Crystal  System  Theory  Remark  Result
hydrogen interstitial in a-InGaZnO<sub>4</sub>  site-averaged, E<sub>F</sub> at the CBM, relative to ½H<sub>2</sub>  DD-PBE0  a learned potential made the glass; not checked against measurements  E<sub>f</sub> (q = +1) -0.30 eV; formation energy of the defect with charge -1 (non-hydride configurations excluded at charge -1) 0.69 eV
Ni(CH<sub>2</sub>CCH<sub>2</sub>) adsorbed on δ-Ni<sub>2</sub>Si(100) (b < a < c setting) with Ni termination  -  optB88-vdW//rev-vdW-DF2  the same calculation in rev-vdW-DF2 missed its lab check  formation energy with Ni(s), CH<sub>4</sub>(g) and H<sub>2</sub>(g) as reference states 3.02 eV
atomic O on O-precovered Mo(110) (6.2 O/nm²)  surface cell area 1.12 nm²  r²SCAN+rVV10//rev-vdW-DF2  the same calculation in rev-vdW-DF2 missed its lab check on clean surfaces  reaction energy of formation from gaseous H<sub>2</sub>O and gaseous H<sub>2</sub> -1.62 eV; adsorption energy relative to that on the clean surface (positive = destabilized) 0.30 eV
Ni(111) with adsorbed NiHCl  -  r²SCAN+rVV10//rev-vdW-DF2  the same calculation in rev-vdW-DF2 missed its lab check  formation energy relative to Ni(s) and HCl(g) -1.22 eV
O-site Cl dopant in amorphous InGaZnO (In/Ga/Zn = 1/3/2)  oxygen position formerly bound to gallium (1.89 Å) and zinc (1.99, 1.99, 2.00 Å), electron chemical potential at the CBM, atomic references ½Cl<sub>2</sub> and ½O<sub>2</sub>  r2SCAN meta-GGA  a learned potential made the glass; not checked against measurements; one site in one model; includes a lasting rearrangement of the glass  E<sub>f</sub> (q = +1) 1.66 eV
Co(CO)<sub>2</sub> adsorbate on the silicon-terminated (111) face of CoSi<sub>2</sub> already covered by 16.1 additional silicon atoms per square nanometer  surface cell area 1.12 nm²  r²SCAN+rVV10//rev-vdW-DF2  the same calculation in rev-vdW-DF2 missed its lab check on clean surfaces  E<sub>f</sub> (vs. Co(s), CH<sub>4</sub>(g), H<sub>2</sub>O(g), H<sub>2</sub>(g)) 3.02 eV; adsorption energy relative to that on the clean surface (positive = destabilized) 0.37 eV
Rh(111) with adsorbed CH<sub>3</sub>C(CH<sub>2</sub>)(CH<sub>3</sub>)NH<sub>2</sub>  -  RPBE//rev-vdW-DF2  the same calculation in rev-vdW-DF2 missed its lab check  formation energy taking CH<sub>4</sub>(g), NH<sub>3</sub>(g) and H<sub>2</sub>(g) as reference states 3.66 eV
two H trapped at one O vacancy in amorphous Ga–Zn–O with an Ga:Zn cation ratio of 5:1  mean over sites, E<sub>F</sub> = E<sub>CBM</sub>, vs. ½O<sub>2</sub> and ½H<sub>2</sub>  HSE06 hybrid DFT  a learned potential made the glass; not checked against measurements  E<sub>f</sub> (q = +2) 4.31 eV; E<sub>f</sub> (q = 0) 4.06 eV
interstitial O in amorphous In-Ga oxide (In:Ga = 3:1)  mean over sites, Fermi level at the conduction band minimum, against ½O2  HSE06 hybrid DFT  a learned potential made the glass; not checked against measurements, and a related check on crystals missed  E<sub>f</sub> (q = 0) 0.95 eV; E<sub>f</sub> (q = -2) -0.27 eV
CH3NH adsorbed on Si-terminated PtSi(011) (axes b < a < c)  -  optB88-vdW//rev-vdW-DF2  the same calculation in rev-vdW-DF2 missed its lab check  formation energy taking CH<sub>4</sub>(g), NH<sub>3</sub>(g) and H<sub>2</sub>(g) as reference states -0.37 eV
Ru(10-11) with adsorbed CH<sub>2</sub>OH  -  rev-vdW-DF2  this method missed its lab check  formation energy taking CH<sub>4</sub>(g), H<sub>2</sub>O(g) and H<sub>2</sub>(g) as reference states 0.57 eV
Al(iPr-amd) adsorbed on Al/Co-terminated CoAl(110)  iPr-amd: N,N'-diisopropylacetamidinate  r²SCAN+rVV10//rev-vdW-DF2  the same calculation in rev-vdW-DF2 missed its lab check; the slab's lower magnetic state isn't used  E<sub>f</sub> (vs. Al(s), CH<sub>4</sub>(g), NH<sub>3</sub>(g), H<sub>2</sub>(g)) 4.37 eV
SiBr<sub>2</sub>Cl* on Si-terminated TiSi<sub>2</sub>(021) (C49 phase, cell with a < c < b)  -  r²SCAN+rVV10//rev-vdW-DF2  the same calculation in rev-vdW-DF2 missed its lab check; some starts fell apart, so it may be short-lived  energy of formation from HCl(g), SiH<sub>4</sub>(g), HBr(g) and H<sub>2</sub>(g) -3.38 eV
O-site F in amorphous Ga-Zn mixed oxide ([Ga]:[Zn] = 1:5)  O site, host d(O–Zn) = 1.93, 1.95, 1.95, 2.02 Å, E<sub>F</sub> = E<sub>CBM</sub>, μ = ½E(F<sub>2</sub>) and ½E(O<sub>2</sub>)  DD-PBE0  a learned potential made the glass; not checked against measurements; one site in one model  E<sub>f</sub> (q = +1) 0.41 eV
O-site Cl dopant in amorphous InGaZnO (In/Ga/Zn = 1/1/4)  O site, host d(O–Zn) = 1.94, 1.99, 2.01, 2.02 Å, E<sub>F</sub> = E<sub>CBM</sub>, μ = ½E(Cl<sub>2</sub>) and ½E(O<sub>2</sub>)  HISS  a learned potential made the glass; not checked against measurements; one site in one model; may include the glass's own relaxation  E<sub>f</sub> (q = +1) 1.14 eV; E<sub>f</sub> (q = -1) 2.49 eV
O-site N dopant in amorphous InGaZnO (In/Ga/Zn = 2/1/2)  site: O, original coordination: 2 Zn (1.93, 1.93 Å) + 2 In (2.16, 2.22 Å), Fermi level: CBM, reference states: ½N<sub>2</sub> and ½O<sub>2</sub>  HISS  a learned potential made the glass; not checked against measurements, and a related check on crystals missed; one site in one model  E<sub>f</sub> (q = +1) 6.73 eV; E<sub>f</sub> (q = -1) 3.73 eV